Calculated properties

crystal & case & method & remark & result \\
\hline
a-InGaZnO$_4$ & Zn atom (bonded to 4 O at 1.90 to 2.08 Å), defect-free, melt-quenched sample 7 & LAK on r2SCAN geometries & such values missed their lab check; a learned potential made the glass & zinc-67 quadrupolar coupling C_Q 17.5 MHz \\
pristine TiN(100) & reaction RuO4 → RuO3* + O* at a full inhibitor layer of 1,3-dimethylimidazol-2-ylidene (bound by IMe → C5H7N2* + ½ H2; 3.4 per nm²), 1.78 nm² periodic slab model & rev-vdW-DF2//r2SCAN+rVV10 & not checked against measurements; from a constrained structure, not a true saddle; its electronic state is in doubt; other bonds change too & E$_{TS}$ relative to the separated reactants -4.47 eV; inhibitor-induced shift in transition-state energy (inhibited minus uninhibited surface, each at its best site) 1.15 eV \\
gas-phase DEA reaction C$_2$H$_3$ + e⁻ → CH$_2$C⁻ + H & parent molecule: vinyl radical & r2SCAN-D4//ωB97X-D3(BJ) & not checked against measurements & thermochemical onset at 0 K 2.89 eV \\
dimerized Si(100)-(2×1) slab bearing one NH$_2$ per dimer along one side of the row and one H per dimer along the other & butanethiol adsorbed, 1.18 nm² periodic slab model & optB88-vdW//r2SCAN+rVV10 & not checked against measurements & adsorption energy of the intact molecule, negative when bound -0.66 eV \\
β-Si$_3$N$_4$(0001) with mixed NH$_2$ (6.0 per nm²) and NH (6.0 per nm²) termination & reaction N-SiCl3* + N2H4 → N-SiCl2(NHNH2)* + HCl (co-reactant's ligand exchange; following N-H* + SiCl4 → N-SiCl3* + HCl; the grafted Si is bonded to one NH of the surface), 1.50 nm² simulation cell & r2SCAN+rVV10 & this method missed its lab check on barriers; other bonds change too & reverse activation energy from the adsorbed products 0.89 eV; overall reaction barrier, maximum energy rise from any state to a subsequent state, including product desorption 1.19 eV \\
Ruddlesden-Popper phase Sr$_5$Ti$_4$O$_{13}$ & (001) film at -3% biaxial strain, space group Ccce, the ideal Ruddlesden-Popper cell's axes a ≤ b, single domain at 0 K and fixed strain & DFT (LDA) & the same calculation in r2SCAN+rVV10 missed its lab check & average total (electronic + ionic) dielectric constant 69.2; out-of-plane ε(0) 82.0; zero-frequency relative permittivity along a 62.8; static permittivity ε$_b$ 62.8; static dielectric constant along c 82.0 \\
the gas-phase dissociation iPrNH2⁺ → (CH3)2CNH2⁺ + H & parent molecule: isopropylamine & ωB97M-V//ωB97X-D3(BJ) & not checked against measurements & dissociation energy D_0 0.38 eV \\
Y_Ga at the 180° (10$\bar{1}$0) domain wall in wurtzite GaN & IDB* zigzag wall, q = 0, 99 Å² of wall per defect & HSE06 on r2SCAN+rVV10 geometries & not checked against measurements & defect-to-DW binding energy (positive means attraction) 0.141 eV; magnitude of ΔE between the domains on either side of the wall 0.000 eV \\
vacant O site in amorphous In–Ga–Zn oxide (In:Ga:Zn = 2:1:3) & sample #5, 162 atoms & r2SCAN + transition-state theory & a learned potential made the glass; not checked against measurements & log D (base 10, D in cm²/s) for the +2 charge state at 100 °C -21.0; log D (base 10, D in cm²/s) for the +2 charge state at 200 °C -16.9; log D (base 10, D in cm²/s) for the +2 charge state at 300 °C -14.2; log D (base 10, D in cm²/s) for the +2 charge state at 400 °C -12.4 \\
one In atom on a free-standing pristine HfS$_2$ monolayer with the octahedral 1T structure & - & r2SCAN+rVV10 & this method missed its lab check; may not be converged & transition-state energy relative to the isolated atom, for passage through the sheet 3.52 eV; formation energy of the pass-through transition state, referenced to bulk In 6.16 eV \\
near-interface oxygen vacancy in a-Al$_2$O$_3$/a-InGa$_3$Zn$_2$O$_8$ & 0.7 Å into the amorphous Al2O3 from interface 1, total charge +2, reaction: H in the O vacancy + H on a nearby anion → the vacancy + H2 & hybrid DFT (HSE06) & one path at one site in one model; not checked against measurements & activation barrier in the forward direction 0.86 eV; barrier height for the reverse reaction 0.54 eV; ΔE$_{rxn}$ 0.31 eV \\
the Ni adatom on Ni/Si-terminated fluorite NiSi2(110) & ideal cut & RPBE & the same calculation in r2SCAN missed its lab check on pure metals' adatoms; a lower path may exist; this ideal face wouldn't be stable in equilibrium & E$_m$ (⊥ [$\bar{1}$10]) 1.31 eV \\